Calculated properties

[PBEsol] tetragonal AuCu4 (110) surface [No. 139], 3.8 Å slab: workfunction = 4.98 eV
[r2SCAN] PbCdZn2Se4 [I-4], (100) surface, 9.2 Å film: ionisation energy = 5.81 eV
[r2SCAN] rhombohedral Au4In2Sb (10-11) surface [No. 166], 15.6 Å slab: D(E) averaged from about 0.2 eV below to about 0.2 eV above E_F = 0.378 states/eV per atom
[v2-sregTM] Ag3Sn [P63/mmc], (10-10) surface, 10.3 Å film: workfunction = 4.36 eV
[HISS] rhombohedral Zr2Ni3Sn2 (11-20) surface [No. 160], 10.9 Å slab: calculated band-gap energy = 0.00 eV
[vdW-DF3-opt1] Ca4IrCu [C2/c], (001) surface, 5.3 Å film (remark: doubtful: it includes the strain energy of another functional's geometry): surface energy γ = 0.57 J m-2
[PBEsol] monoclinic TiVB2 [No. 6] (remark: doubtful: it relaxed to a cell whose proportions differ from the given one's by over 8%): mean atomic volume = 9.6 A^3/atom
[r2SCAN] cubic BeZn3S4 [No. 215]: K_0 = 85 GPa
[HSE06] rhombohedral Ba3InO [No. 166]: D(E) averaged from about 0.4 eV below to about 0.4 eV above E_F = 0.690 states/eV per atom
[PBEsol] cubic HfV2O7 [No. 205], Lu-for-Hf substitution, sublattice concentration 1/4: substitutional energy = 2.63 eV
[DD-RSH-CAM] tetragonal FrCs2NbO4 [No. 121]: calculated band-gap energy = 6.73 eV
[HSE06] triclinic Sc8Hf2Zr [No. 2], Ta-for-Sc substitution (next to 2 Hf, 9 Sc and 1 Zr), sublattice concentration 1/24: D(E) averaged from about 0.4 eV below to about 0.4 eV above E_F = 1.049 states/eV per atom